DFT results

DFT (r2SCAN) gives an iron interstitial defect complexed with substitutional boron in diamond cubic Si (charge 0, C3v symmetry) (remark: further local modes may be missing) an average B–Si bond length (4 bonds of the defect B, 64-site supercell, single k-point) of 2.116 Å and a total spin magnetic moment of 3 μ_B.
r2SCAN + T-matrix and Boltzmann transport predicts that silicon at the boron position in cubic BAs (charge +1, no free-carrier scattering, 1e20 defects/cm³) (remark: this method missed its lab check on dopants that give free carriers) has a mean inverse phonon lifetime at 1.5 THz from the defect mass difference alone of 0.012 ns⁻¹, a mean inverse phonon lifetime at 2 THz from the defect mass difference alone of 0.041 ns⁻¹, a mean inverse phonon lifetime at 3 THz from the defect mass difference alone of 0.26 ns⁻¹, a mean inverse phonon lifetime at 4 THz from the defect mass difference alone of 1.4 ns⁻¹, a mean inverse phonon lifetime at 6 THz from the defect mass difference alone of 3.1 ns⁻¹ and a mean inverse phonon lifetime at 8 THz from the defect mass difference alone of 0.80 ns⁻¹.
transition-state theory on PBEsol gives a single ruthenium adatom at the Ag-substituted A step (square microfacet) of Ru(0001), Ag in every third edge site (remark: the same calculation in r2SCAN+rVV10 missed its lab check on barriers; the adatom is metastable, as it's lower once it enters or rearranges the surface; the added element's arrangement is assumed) an adatom jump rate per path on the terrace at 25 °C of 5.5e-05 s⁻¹, an adatom jump rate per path on the terrace at 100 °C of 0.13 s⁻¹, an adatom jump rate per path on the terrace at 250 °C of 900 s⁻¹ and an adatom jump rate per path on the terrace at 400 °C of 120000 s⁻¹.
binary-encounter-Bethe (BEB) theory on Hartree-Fock orbitals with an ωB97M-V threshold predicts that gaseous Ir(N2) (name: (dinitrogen)iridium) (remark: not checked against measurements; Hartree-Fock's electronic state may differ from DFT's) has a peak electron-impact total ionization cross section (TICS) of 9.03 Å² and an energy of the electron-impact ionisation cross-section maximum of 75 eV.
PBEsol on r2SCAN geometries gives the recoil ejection of Cl from the surface of α-cristobalite SiO2(101) with 4.9 single silanols per nm², then modified (added HCl: 1.2 per nm²) (kick along the outward normal to the Cl atom, which has no covalent bonds to the surface and is outermost, 1.63 nm² cell at 0 K) (remark: not checked against measurements; it's an ion on the surface but leaves neutral, so this includes moving an electron) a frozen-geometry removal energy E_rem of neutral Cl of 5.84 eV.
r2SCAN-D4//ωB97X-D3(BJ) predicts that the gas-phase dissociative electron attachment e⁻ + Rh(EtCp)(C2H4)2 → Rh(C2H4)2 + EtCp⁻ (remark: not checked against measurements) has a thermochemical threshold at 0 K of 1.86 eV.
r2SCAN+rVV10 gives an unsupported 5-cation-layer ZrO₂ (111) slab cleaved from the centrosymmetric orthorhombic Pbcn phase (indexed on a 5.0 × 5.6 × 5.2 Å cell, bare) (remark: not checked against measurements; the Pbcn crystal isn't quite a minimum; it may have no barrier to the lower form; only metastable; the k-mesh can miss a band edge) an E_vac − E_VBM averaged over both surfaces of 7.05 eV, an electron affinity referenced to the mean vacuum level of the two surfaces of 2.59 eV and a calculated E_g (counting any surface states) of 4.47 eV.
r2SCAN with HSE06 band edges gives antimony at the barium position in tetragonal BaTiO₃ (space group P4mm, No. 99) (remark: the perfect host is probably unstable at 0 K; the host's gap is unsure) a (+3/+1) level relative to the valence band maximum of 0.67 eV and a (+3/+1) level's depth below the conduction band minimum of 2.64 eV.
RPBE//r2SCAN+rVV10 gives the reaction CH3(g) + H* → CH4(g) (abstraction by a radical) at a surface P atom on InP(001)-(2×2), H-covered (one H on each dimer, 1.39 nm² cell) (remark: r2SCAN+rVV10 missed its lab check on barriers) an E_a from the adsorbed state of -0.01 eV, a saddle-point energy relative to the separated reactants of 0.02 eV, an E_a,rev (from adsorbed products) of 1.37 eV and an overall barrier height, largest energy difference between any state and a later, higher one, counting desorption of 0.02 eV.
DFT (r2SCAN) predicts that an In atom (neighbours O at 2.10, 2.14, 2.20 and 2.28 Å; H at 1.81 Å; nearest metal Zn at 2.92 Å; 1.81 Å from the defect) at interstitial H (charge -1; as H on metal; nearest metals In at 1.8 Å, Ga at 1.9 Å, In at 2.8 Å, In at 3.0 Å and In at 3.2 Å) in amorphous multicomponent oxide with In, Ga and Zn cations in a mole ratio of 3:1:1 (remark: such values missed their lab check, which had only other elements; a learned potential made the glass; usually not the lowest form at this charge) has a ¹¹⁵In quadrupole coupling C_Q (eQV_zz/h) of -315 MHz and an EFG asymmetry parameter η of 0.31.
r2SCAN with HSE06 band edges predicts that interstitial Cr in β-Ga2O3 (space group C2/m) (remark: a lower state may be missing; an unsure finite-size correction; such peaks were too low in GaN) has a photoluminescence peak energy for radiative recombination of a conduction-band electron with the defect in charge state +4 of 2.05 eV.
ωB97M-V//ωB97X-D3(BJ) predicts that gaseous GaMe(NEt2) (name: (diethylamido)(methyl)gallium) has an energy of the relaxed cation relative to the cation at the neutral geometry of -1.46 eV and an anion relaxation energy (E_relaxed − E_neutral geometry) of -0.52 eV.